{"compound": "Zr4O", "space_group": "#148", "method": "DFT-r2SCAN", "ρ_calc [g/cm³]": 6.61, "E_compound − E_competing phases [meV atom⁻¹]": 0, "cohesive energy (E_coh) [eV atom⁻¹]": 6.34, "DOS at EF [per eV per atom]": 0.34}
{"compound": "Cu8Ge", "space_group": "#139", "method": "r²SCAN+rVV10", "ρ_calc [g/cm³]": 9.17, "E_compound − E_competing phases [meV atom⁻¹]": 4, "cohesive energy (E_coh) [eV atom⁻¹]": 4.12, "DOS at EF [per eV per atom]": 0.28}
{"compound": "BiSb3S6", "space_group": "#26", "method": "r²SCAN+rVV10", "ρ_calc [g/cm³]": 5.15, "E_compound − E_competing phases [meV atom⁻¹]": 4, "cohesive energy (E_coh) [eV atom⁻¹]": 3.29}
{"compound": "AuBiCl6", "space_group": "#2", "method": "r²SCAN+rVV10", "ρ_calc [g/cm³]": 4.86, "E_compound − E_competing phases [meV atom⁻¹]": -36, "cohesive energy (E_coh) [eV atom⁻¹]": 2.66}
{"compound": "Zn3MgO4", "space_group": "#8", "method": "DFT-r2SCAN", "ρ_calc [g/cm³]": 5.00, "E_compound − E_competing phases [meV atom⁻¹]": 25, "cohesive energy (E_coh) [eV atom⁻¹]": 4.13}
{"compound": "ZnInAlS4", "space_group": "P21/m", "method": "r²SCAN+rVV10", "ρ_calc [g/cm³]": 3.74, "E_compound − E_competing phases [meV atom⁻¹]": 20, "cohesive energy (E_coh) [eV atom⁻¹]": 3.91}
{"compound": "Ta2Sr4O9", "space_group": "#165", "method": "DFT-r2SCAN", "ρ_calc [g/cm³]": 6.21, "E_compound − E_competing phases [meV atom⁻¹]": 42, "cohesive energy (E_coh) [eV atom⁻¹]": 6.46}
{"compound": "CdZn4S5", "space_group": "P3m1", "method": "DFT-r2SCAN", "ρ_calc [g/cm³]": 4.29, "E_compound − E_competing phases [meV atom⁻¹]": 23, "cohesive energy (E_coh) [eV atom⁻¹]": 3.08}
{"compound": "Sc4SeS4", "space_group": "Cm", "method": "r²SCAN+rVV10", "ρ_calc [g/cm³]": 3.62, "E_compound − E_competing phases [meV atom⁻¹]": 24, "cohesive energy (E_coh) [eV atom⁻¹]": 5.71, "DOS at EF [per eV per atom]": 0.39}
{"compound": "V8CrSc7O32", "space_group": "#5", "method": "DFT-r2SCAN", "ρ_calc [g/cm³]": 4.29, "E_compound − E_competing phases [meV atom⁻¹]": 48, "cohesive energy (E_coh) [eV atom⁻¹]": 6.34}
{"compound": "Zn2Si2Sb3P", "space_group": "#5", "method": "DFT-r2SCAN", "ρ_calc [g/cm³]": 4.83, "E_compound − E_competing phases [meV atom⁻¹]": 66, "cohesive energy (E_coh) [eV atom⁻¹]": 3.00}
{"compound": "V2TbK2RbO8", "space_group": "#164", "method": "DFT-r2SCAN", "ρ_calc [g/cm³]": 3.91, "E_compound − E_competing phases [meV atom⁻¹]": -3}
{"compound": "Ga2Sr3As4", "space_group": "#15", "measured": "density = 4.847 g/cm³ (single crystal, 200 K, calculated from X-ray cell)", "method": "r²SCAN+rVV10", "ρ_calc [g/cm³]": 4.85, "E_compound − E_competing phases [meV atom⁻¹]": -8, "cohesive energy (E_coh) [eV atom⁻¹]": 3.74}
{"compound": "Ta2NiZn2O8", "space_group": "#15", "method": "r²SCAN+U", "ρ_calc [g/cm³]": 7.83, "E_compound − E_competing phases [meV atom⁻¹]": 9}
{"compound": "Cd8Si8Sb15S", "space_group": "#5", "method": "HSEsol", "ρ_calc [g/cm³]": 5.34, "E_compound − E_competing phases [meV atom⁻¹]": 113}
{"compound": "VFeTe2", "space_group": "#164", "method": "DFT-r2SCAN", "ρ_calc [g/cm³]": 6.68, "E_compound − E_competing phases [meV atom⁻¹]": 135, "cohesive energy (E_coh) [eV atom⁻¹]": 3.74, "DOS at EF [per eV per atom]": 0.11}
{"compound": "half-Heusler SnRhTa", "method": "r²SCAN+rVV10", "ρ_calc [g/cm³]": 11.57, "E_compound − E_competing phases [meV atom⁻¹]": -96, "cohesive energy (E_coh) [eV atom⁻¹]": 6.40}
{"compound": "half-Heusler BiPdLa", "method": "r²SCAN+rVV10", "ρ_calc [g/cm³]": 9.23, "E_compound − E_competing phases [meV atom⁻¹]": -83, "cohesive energy (E_coh) [eV atom⁻¹]": 4.83}
{"compound": "Y8AlB32", "space_group": "Imm2", "system": "no spin", "method": "DFT-r2SCAN", "ρ_calc [g/cm³]": 4.24, "cohesive energy (E_coh) [eV atom⁻¹]": 6.26, "DOS at EF [per eV per atom]": 0.127}
{"compound": "MgMnO3", "space_group": "R-3", "method": "DFT-r2SCAN", "ρ_calc [g/cm³]": 4.39, "E_compound − E_competing phases [meV atom⁻¹]": -6, "cohesive energy (E_coh) [eV atom⁻¹]": 5.15}
{"compound": "NaCl-type yttrium bismuthide", "method": "r²SCAN+rVV10", "ρ_calc [g/cm³]": 7.94, "E_compound − E_competing phases [meV atom⁻¹]": -265, "cohesive energy (E_coh) [eV atom⁻¹]": 4.59, "DOS at EF [per eV per atom]": 0.11}
{"compound": "Ge2Sb2Se5", "space_group": "P-3m1", "method": "r²SCAN+D4", "ρ_calc [g/cm³]": 5.78, "E_compound − E_competing phases [meV atom⁻¹]": 45}
{"compound": "AlMgSc3", "space_group": "#63", "method": "DFT-r2SCAN", "ρ_calc [g/cm³]": 2.83, "E_compound − E_competing phases [meV atom⁻¹]": 16, "cohesive energy (E_coh) [eV atom⁻¹]": 3.71, "DOS at EF [per eV per atom]": 0.68}
{"compound": "Mn12Sm2P7", "space_group": "#174", "method": "DFT-r2SCAN", "ρ_calc [g/cm³]": 6.41, "E_compound − E_competing phases [meV atom⁻¹]": -7, "DOS at EF [per eV per atom]": 0.51}
{"compound": "ZnYCsTe3", "space_group": "#63", "measured": "density = 5.229 g/cm³ (orthorhombic, 153 K, X-ray density)", "method": "DFT-r2SCAN", "ρ_calc [g/cm³]": 5.02, "E_compound − E_competing phases [meV atom⁻¹]": -22, "cohesive energy (E_coh) [eV atom⁻¹]": 3.50}
{"compound": "WTaNaO6", "space_group": "#74", "method": "DFT-r2SCAN", "ρ_calc [g/cm³]": 5.81, "E_compound − E_competing phases [meV atom⁻¹]": 42, "cohesive energy (E_coh) [eV atom⁻¹]": 6.39}
{"compound": "Cu6ZnIn", "space_group": "Pmm2", "method": "DFT-r2SCAN", "ρ_calc [g/cm³]": 9.06, "E_compound − E_competing phases [meV atom⁻¹]": 28, "cohesive energy (E_coh) [eV atom⁻¹]": 3.43, "DOS at EF [per eV per atom]": 0.28}
{"compound": "La3AcO4Cl4", "space_group": "Pmm2", "method": "r²SCAN+rVV10", "ρ_calc [g/cm³]": 5.93, "E_compound − E_competing phases [meV atom⁻¹]": 3, "cohesive energy (E_coh) [eV atom⁻¹]": 6.35}
{"compound": "GaMgAg2F7", "space_group": "#74", "method": "DFT-r2SCAN", "ρ_calc [g/cm³]": 5.19, "E_compound − E_competing phases [meV atom⁻¹]": -3, "cohesive energy (E_coh) [eV atom⁻¹]": 4.05}
{"compound": "IrFe3Si4", "space_group": "#146", "method": "DFT-r2SCAN", "ρ_calc [g/cm³]": 8.38, "E_compound − E_competing phases [meV atom⁻¹]": 35, "cohesive energy (E_coh) [eV atom⁻¹]": 5.34, "DOS at EF [per eV per atom]": 0.46}
{"compound": "eta-Zn2Mg", "measured": "Zn2Mg (η', distorted Ni2In (B8_2) type, P21/m): density = 4.34 g/cm³ (density from lattice constants, precipitate in Al-Zn-Mg alloy, electron diffraction)", "method": "DFT-r2SCAN", "ρ_calc [g/cm³]": 5.36, "E_compound − E_competing phases [meV atom⁻¹]": -21, "cohesive energy (E_coh) [eV atom⁻¹]": 1.72, "DOS at EF [per eV per atom]": 0.21}
{"compound": "Al3Ir2", "space_group": "#71", "method": "DFT-r2SCAN", "ρ_calc [g/cm³]": 11.19, "E_compound − E_competing phases [meV atom⁻¹]": 51, "cohesive energy (E_coh) [eV atom⁻¹]": 5.90, "DOS at EF [per eV per atom]": 0.23}